DFT results

With LDA, we obtain for ordered Al1.5Ga0.5Se3 in R3 (remark: doubtful: the gap is so narrow that the bands may be inverted) a hole mass (harmonic mean over directions) of 0.485 m_e.